DFT (r2SCAN) gives Ga2ZnIr4Sc (space group P4/mmm) an average atomic basin volume of scandium from Bader analysis of 8.7 Å^3, an average atomic basin volume of iridium from Bader analysis of 18.8 Å^3, an average atomic basin volume of zinc from Bader analysis of 9.6 Å^3 and an average atomic basin volume of gallium from Bader analysis of 10.4 Å^3.

DFT (r2SCAN) predicts that Zn5AgRh2Mg2 (space group P4/mbm) has an average atomic basin volume of magnesium from Bader analysis of 6.3 Å^3, an average atomic basin volume of rhodium from Bader analysis of 23.2 Å^3, an average atomic basin volume of silver from Bader analysis of 20.1 Å^3 and an average atomic basin volume of zinc from Bader analysis of 15.9 Å^3.

r²SCAN+rVV10 predicts that C24H30Dy2O18P6 (space group P-1) has an average atomic basin volume of dysprosium from Bader analysis of 13.8 Å^3, an average atomic basin volume of hydrogen from Bader analysis of 5.5 Å^3, an average atomic basin volume of carbon from Bader analysis of 10.6 Å^3, an average atomic basin volume of phosphorus from Bader analysis of 3.5 Å^3 and an average atomic basin volume of oxygen from Bader analysis of 18.0 Å^3.

DFT (r2SCAN) gives GaMn4CuSe8 (space group F-43m) an average atomic basin volume of copper from Bader analysis of 15.2 Å^3, an average atomic basin volume of manganese from Bader analysis of 11.2 Å^3, an average atomic basin volume of gallium from Bader analysis of 15.3 Å^3 and an average atomic basin volume of selenium from Bader analysis of 27.9 Å^3.

r²SCAN+rVV10 predicts that TaCsPS6 (space group P21/c) has an average atomic basin volume of cesium from Bader analysis of 39.1 Å^3, an average atomic basin volume of tantalum from Bader analysis of 12.0 Å^3, an average atomic basin volume of phosphorus from Bader analysis of 10.0 Å^3 and an average atomic basin volume of sulfur from Bader analysis of 28.8 Å^3.

r²SCAN+rVV10 predicts that PdCs2I2Br4 (space group I4/mmm) has an average atomic basin volume of cesium from Bader analysis of 38.0 Å^3, an average atomic basin volume of palladium from Bader analysis of 16.5 Å^3, an average atomic basin volume of iodine from Bader analysis of 41.2 Å^3 and an average atomic basin volume of bromine from Bader analysis of 34.9 Å^3.

DFT (r2SCAN) predicts that Pd7MgSe2 (space group I4/mmm) has an average atomic basin volume of magnesium from Bader analysis of 5.5 Å^3, an average atomic basin volume of palladium from Bader analysis of 18.1 Å^3 and an average atomic basin volume of selenium from Bader analysis of 16.9 Å^3.

r²SCAN+rVV10 predicts that ZnCaKBr5 (space group C2/c) has an average atomic basin volume of potassium from Bader analysis of 23.1 Å^3, an average atomic basin volume of calcium from Bader analysis of 13.7 Å^3, an average atomic basin volume of zinc from Bader analysis of 13.8 Å^3 and an average atomic basin volume of bromine from Bader analysis of 41.9 Å^3.

r²SCAN+rVV10 predicts that Pd3IrTe8 (space group C2/m) has an average atomic basin volume of palladium from Bader analysis of 18.4 Å^3, an average atomic basin volume of iridium from Bader analysis of 20.1 Å^3 and an average atomic basin volume of tellurium from Bader analysis of 27.4 Å^3.

r²SCAN+rVV10 gives C15H17N3O2 (space group P-1) an average atomic basin volume of carbon from Bader analysis of 9.2 Å^3, an average atomic basin volume of hydrogen from Bader analysis of 6.5 Å^3, an average atomic basin volume of oxygen from Bader analysis of 18.2 Å^3 and an average atomic basin volume of nitrogen from Bader analysis of 10.5 Å^3.

DFT (r2SCAN) gives Au5Sr6P (space group Immm) an average atomic basin volume of strontium from Bader analysis of 19.3 Å^3, an average atomic basin volume of gold from Bader analysis of 35.2 Å^3 and an average atomic basin volume of phosphorus from Bader analysis of 35.6 Å^3.

DFT (r2SCAN) gives MoPu3Na4N8 (space group Cm) an average atomic basin volume of sodium from Bader analysis of 8.7 Å^3, an average atomic basin volume of plutonium from Bader analysis of 16.3 Å^3, an average atomic basin volume of molybdenum from Bader analysis of 11.2 Å^3 and an average atomic basin volume of nitrogen from Bader analysis of 16.1 Å^3.

DFT (r2SCAN) gives Sc4SnBiO (space group Cmcm) an average atomic basin volume of scandium from Bader analysis of 12.7 Å^3, an average atomic basin volume of tin from Bader analysis of 40.3 Å^3, an average atomic basin volume of bismuth from Bader analysis of 40.4 Å^3 and an average atomic basin volume of oxygen from Bader analysis of 12.8 Å^3.

DFT (r2SCAN) gives Sn13Fe2 (space group P-1) an average atomic basin volume of iron from Bader analysis of 14.8 Å^3 and an average atomic basin volume of tin from Bader analysis of 28.5 Å^3.

DFT (r2SCAN) gives Zn3Rh4Nb (space group P4/mmm) an average atomic basin volume of niobium from Bader analysis of 12.0 Å^3, an average atomic basin volume of rhodium from Bader analysis of 16.6 Å^3 and an average atomic basin volume of zinc from Bader analysis of 10.8 Å^3.

DFT (r2SCAN) gives AlTi2HfN (space group Cmcm) an average atomic basin volume of hafnium from Bader analysis of 16.3 Å^3, an average atomic basin volume of titanium from Bader analysis of 11.6 Å^3, an average atomic basin volume of aluminum from Bader analysis of 22.7 Å^3 and an average atomic basin volume of nitrogen from Bader analysis of 11.6 Å^3.